First-principles data

Al (Fm-3m), randomly placed S atoms on Al sites, 5.8 per 100 lattice sites by PBEsol (remark: many defects may have changed form on relaxing) => root-mean-square displacement of the atoms from their lattice sites 0.25 Å, largest principal strain against the perfect crystal at equal volume (in any cell, uncertain by up to 2 points) 1.2 %
copper dialuminide (I4/mcm), randomly placed Zr atoms on Al sites, 2.9 defects per 100 lattice sites, i.e. 4% of the Al sublattice by PBEsol (remark: many defects may have changed form on relaxing) => root-mean-square displacement of the atoms from their lattice sites 0.22 Å, largest principal strain against the perfect crystal at equal volume (in any cell, uncertain by up to 2 points) 0.9 %
metallic rhodium (Fm$\bar{3}$m), randomly placed Zr atoms on Rh sites, defect-to-lattice-site ratio 2.9:100 by PBEsol => root-mean-square displacement of the atoms from their lattice sites 0.04 Å, largest principal strain against the perfect crystal at equal volume (in any cell, uncertain by up to 2 points) 0.1 %